Within SevenNet-l3i5 (machine-learned potential), the hafnium molybdenum germanide HfMoGe [Pnma, no. 62] (+1% [010] uniaxial strain) is found to have a strain-induced change in total energy of 0.340 meV atom⁻¹ and a uniaxial stress σ (positive in tension) of 0.618 GPa.
As2Ga3InP2 [R3m, no. 160] ([0001]–[1-100] shear strain: +1.12%) was studied in MACE-MPA-0 (machine-learned potential), where its strain-induced change in total energy equals 0.264 meV atom⁻¹ and its shear stress σs equals 0.317 GPa.
Within PBEsol, hexagonal Al4C4Si (under uniaxial strain of +3% in the [1-100] direction, other dimensions fixed) is found to have a strain-induced change in total energy of 10.79 meV atom⁻¹ and a uniaxial stress σ (positive in tension) of 9.977 GPa.
chalcopyrite CuGaTe2 [I-42d] (+2% uniaxial strain along [100]) was studied in PBEsol, where its strain-induced change in total energy equals 1.593 meV atom⁻¹ and its uniaxial stress σ (positive in tension) equals 0.973 GPa.
Within MACE-MPA-0 (machine-learned potential), strontium scandate [Ama2, no. 40] (-0.5% biaxial strain parallel to (010)) is found to have a strain-induced change in total energy of 0.256 meV atom⁻¹ and an average in-plane normal stress (+ tensile, − compressive) of -0.463 GPa.
Within SevenNet-l3i5 (machine-learned potential), Al3As3In2P2 [R3m, no. 160] (+1% biaxial strain parallel to (0001)) is found to have a strain-induced change in total energy of 1.946 meV atom⁻¹ and an average in-plane normal stress (+ tensile, − compressive) of 1.247 GPa.
Within WC, the cadmium zinc oxide Cd3ZnO4 [P-43m, no. 215] (+0.5% biaxial strain parallel to (110)) is found to have a strain-induced change in total energy of 0.295 meV atom⁻¹ and an average in-plane normal stress (+ tensile, − compressive) of 0.636 GPa.
silicon carbide [I2_12_12_1, no. 24] (-0.5% biaxial strain parallel to (001)) was studied in PET-OMAD-S (machine-learned potential), where its strain-induced change in total energy equals 0.501 meV atom⁻¹ and its average in-plane normal stress (+ tensile, − compressive) equals -1.485 GPa.
Within r2SCAN+rVV10, SrSiO3 [Pm-3m] (+3% uniaxial strain along [110], other dimensions held) is found to have a strain-induced change in total energy of 12.67 meV atom⁻¹ and a uniaxial stress σ (positive in tension) of 13.69 GPa.
Within PBEsol+D3(BJ), thortveitite-type lutetium pyrosilicate (-1.5% biaxial strain parallel to (100)) is found to have a strain-induced change in total energy of 3.176 meV atom⁻¹ and an average in-plane normal stress (+ tensile, − compressive) of -2.777 GPa.
Within r2SCAN, the indium aluminum nitride InAl2N3 [Imm2, no. 44] (+3.6% biaxial strain parallel to (001)) is found to have a strain-induced change in total energy of 21.17 meV atom⁻¹ and an average in-plane normal stress (+ tensile, − compressive) of 7.679 GPa.
the cesium tin gallium fluoride CsSnGaF6 [P1, no. 1] (-3.6% [001] uniaxial strain) was studied in PET-MAD-S 1.6+D3(BJ) (machine-learned potential), where its strain-induced change in total energy equals 1.000 meV atom⁻¹ and its uniaxial stress σ (positive in tension) equals -0.512 GPa.
Cu2S2SiTe2Zn [C2, no. 5] (+0.75% biaxial strain parallel to (001)) was studied in PET-MAD-S 1.6 (machine-learned potential), where its strain-induced change in total energy equals 0.800 meV atom⁻¹ and its average in-plane normal stress (+ tensile, − compressive) equals 0.770 GPa.
Within r2SCAN+rVV10, tin(II) iodide [P3m1, no. 156] ([0001]–[1-100] shear strain: +1.12%) is found to have a strain-induced change in total energy of 0.106 meV atom⁻¹ and a shear stress σs of 0.075 GPa.
La2Ag4ZnIn3 intermetallic [Amm2, no. 38] ([100]–[010] shear strain: +2.25%) was studied in r2SCAN, where its strain-induced change in total energy equals 1.194 meV atom⁻¹ and its shear stress σs equals 0.700 GPa.
Within PBEsol, BGa3P4 [P-4m2, no. 115] (+0.75% biaxial strain parallel to (001)) is found to have a strain-induced change in total energy of 1.056 meV atom⁻¹ and an average in-plane normal stress (+ tensile, − compressive) of 1.259 GPa.
WRu2Ni [P4/mmm] (+2% uniaxial strain along [001]) was studied in MACE-MPA-0 (machine-learned potential), where its strain-induced change in total energy equals 3.420 meV atom⁻¹ and its uniaxial stress σ (positive in tension) equals 4.077 GPa.
Within rev-vdW-DF2, the lithium scandium nickel silicide LiScNiSi [F-43m, no. 216] (+1.2% biaxial strain parallel to (001)) is found to have a strain-induced change in total energy of 2.293 meV atom⁻¹ and an average in-plane normal stress (+ tensile, − compressive) of 2.379 GPa.
Hf2GeS4Se2 [Cm] (-1.5% uniaxial strain along [010]) was studied in rVV10, where its strain-induced change in total energy equals 1.911 meV atom⁻¹ and its uniaxial stress σ (positive in tension) equals -1.727 GPa.
Within Tersoff (force field), wurtzite gallium nitride [P6_3mc, no. 186] (+2% biaxial strain parallel to (10-10)) is found to have a strain-induced change in total energy of 10.33 meV atom⁻¹ and an average in-plane normal stress (+ tensile, − compressive) of 7.160 GPa.
Within r2SCAN, Ca3N2 [P-3m1] (-2.4% biaxial strain in the (10-10) plane) is found to have a strain-induced change in total energy of 3.051 meV atom⁻¹ and an average in-plane normal stress (+ tensile, − compressive) of -1.154 GPa.
the sodium calcium lutetium hydride NaCaLuH6 [P-6, no. 174] (-0.5% biaxial strain parallel to (0001)) was studied in PET-OMat-S (machine-learned potential), where its strain-induced change in total energy equals 0.193 meV atom⁻¹ and its average in-plane normal stress (+ tensile, − compressive) equals -0.568 GPa.
AsGa2O8Ta [Cmmm, no. 65] (-3.6% (010) biaxial strain, out-of-plane dimension fixed) was studied in PET-MAD-S 1.6+D3(BJ) (machine-learned potential), where its strain-induced change in total energy equals 63.34 meV atom⁻¹ and its average in-plane normal stress (+ tensile, − compressive) equals -30.71 GPa.
Within PET-OMAD-S (machine-learned potential), B2 RuAl [Pm-3m] (-3.6% uniaxial strain along [001]) is found to have a strain-induced change in total energy of 11.22 meV atom⁻¹ and a uniaxial stress σ (positive in tension) of -7.934 GPa.
HfTi3Si2C6 [P3m1] (+1.5% biaxial strain in the (0001) plane, other dimensions held) was studied in LDA, where its strain-induced change in total energy equals 7.048 meV atom⁻¹ and its average in-plane normal stress (+ tensile, − compressive) equals 6.158 GPa.
Within PET-OMat-S (machine-learned potential), Ge4SiSn3 [Cm, no. 8] (-1.5% [001] uniaxial strain) is found to have a strain-induced change in total energy of 1.401 meV atom⁻¹ and a uniaxial stress σ (positive in tension) of -1.040 GPa.
YPd intermetallic [Cmcm, no. 63] (+2.4% [010] uniaxial strain) was studied in MACE-MPA-0 (machine-learned potential), where its strain-induced change in total energy equals 2.802 meV atom⁻¹ and its uniaxial stress σ (positive in tension) equals 1.578 GPa.
Within r2SCAN+D3(BJ), the magnesium zinc lead bromide MgZnPb2Br8 [C2/m, no. 12] (under uniaxial strain of -4.5% in the [010] direction, other dimensions fixed) is found to have a strain-induced change in total energy of 9.367 meV atom⁻¹ and a uniaxial stress σ (positive in tension) of -2.310 GPa.
Within MS0, pyrochlore calcium pyrotantalate (-3% [111] uniaxial strain) is found to have a strain-induced change in total energy of 11.09 meV atom⁻¹ and a uniaxial stress σ (positive in tension) of -8.818 GPa.
V4Cr [R-3m] (+2.25% shear strain between [11-20] and [0001]) was studied in MACE-MPA-0 (machine-learned potential), where its strain-induced change in total energy equals 1.627 meV atom⁻¹ and its shear stress σs equals 1.786 GPa.
Within PBEsol, HgMgSe2 [Pmc21] (+2.4% biaxial strain in the (001) plane) is found to have a strain-induced change in total energy of 7.418 meV atom⁻¹ and an average in-plane normal stress (+ tensile, − compressive) of 1.774 GPa.
GeSc2Se6Si [R3, no. 146] (-1.5% biaxial strain parallel to (0001)) was studied in rVV10, where its strain-induced change in total energy equals 3.993 meV atom⁻¹ and its average in-plane normal stress (+ tensile, − compressive) equals -1.726 GPa.